## pristine Si(100) in the p(2×2) asymmetric-dimer structure, one impact of a neutral 75 eV Ar atom, impact along the surface normal, target point offset 0.1 Å from the highest Si, lateral distances 0.10 Å to top Si and 1.82 Å to subsurface Si (1.4 Å deep), substrate temperature 0 K
r2SCAN molecular dynamics results
remark: one trajectory, not a mean
kinetic energy of all atoms neither sputtered nor reflected at the end of the run (456 fs): 6.59 eV
change in potential energy ΔU at the end of the trajectory, t = 456 fs: 16.31 eV
heat carried away to the surrounding material via damping during the entire 456 fs simulation: 50.53 eV

## clean monoclinic HfO$_{2}$(-111) surface, one impact of a neutral 35 eV Ar atom, incident along the normal, aimed at a point 0.1 Å from the highest atom, which is O, on a line that passes 0.10 Å from O at the top and 1.82 Å from Hf 0.9 Å below the top, slab at 0 K
r2SCAN molecular dynamics results
remark: one trajectory, not a mean
kinetic energy of all atoms neither sputtered nor reflected at the end of the run (295 fs): 11.56 eV
change in potential energy ΔU at the end of the trajectory, t = 295 fs: 14.07 eV
heat carried away to the surrounding material via damping during the entire 295 fs simulation: 9.21 eV

## monolayer of MoS2, one impact of a neutral 15 eV Ar atom, incident along the normal, aimed at a point 0.1 Å from the highest atom, which is S, on a line that passes 0.10 Å from S at the top and 1.73 Å from Mo 1.6 Å below the top, slab at 0 K
r2SCAN molecular dynamics results
remark: one trajectory, not a mean
kinetic energy of all atoms neither sputtered nor reflected at the end of the run (346 fs): 7.33 eV
change in potential energy ΔU at the end of the trajectory, t = 346 fs: 4.95 eV
heat carried away to the surrounding material via damping during the entire 346 fs simulation: 1.42 eV

## Pt(111) without adsorbates, one impact of a neutral 14.3 eV Xe atom, θ$_{i}$ = 45° from the normal, impact parameters b$_{1}$ = 1.09 Å and b$_{2}$ = 1.00 Å (both top-layer Pt), T$_{s}$ = 0 K
r2SCAN molecular dynamics results
remark: one trajectory, not a mean
kinetic energy of all atoms neither sputtered nor reflected at the end of the run (336 fs): 2.78 eV
change in potential energy ΔU at the end of the trajectory, t = 336 fs: 1.86 eV
heat carried away to the surrounding material via damping during the entire 336 fs simulation: 2.38 eV

## Ru(0001) without adsorbates, one impact of a neutral 35 eV Ar atom, incident along the normal, aimed at a point 0.1 Å from the middle of the widest gap between the top atoms, on a line that passes 1.46 Å from Ru at the top and 1.58 Å from Ru at the top, slab at 0 K
r2SCAN molecular dynamics results
remark: one trajectory, not a mean
kinetic energy of all atoms neither sputtered nor reflected at the end of the run (256 fs): 3.53 eV
change in potential energy ΔU at the end of the trajectory, t = 256 fs: 20.26 eV
heat carried away to the surrounding material via damping during the entire 256 fs simulation: 8.95 eV

## rearranged form of amorphous SiO2 with F, one impact of a neutral 15 eV Ar atom, incident along the normal, aimed at a point 0.1 Å from the middle of the widest gap between the top atoms, on a line that passes 1.84 Å from F 0.5 Å below the top and 1.56 Å from O 1.2 Å below the top, slab at 0 K
r2SCAN molecular dynamics results
remark: the total energy wasn't well conserved; one trajectory, not a mean; a learned potential made the glass
kinetic energy of all atoms neither sputtered nor reflected at the end of the run (621 fs): 2.36 eV
change in potential energy ΔU at the end of the trajectory, t = 621 fs: 1.60 eV
heat carried away to the surrounding material via damping during the entire 621 fs simulation: 11.49 eV

## bare Mo(110), one impact of a neutral 5 eV Cl atom, incident along the normal, aimed at a point 0.1 Å from the highest Mo atom, on a line that passes 0.10 Å from Mo at the top and 1.47 Å from Mo 2.1 Å below the top, slab at 0 K
r2SCAN molecular dynamics results
remark: an atom too slow to escape was removed all the same; one trajectory, not a mean
kinetic energy of all atoms neither sputtered nor reflected at the end of the run (157 fs): 2.81 eV
change in potential energy ΔU at the end of the trajectory, t = 157 fs: 2.23 eV
heat carried away to the surrounding material via damping during the entire 157 fs simulation: 0.10 eV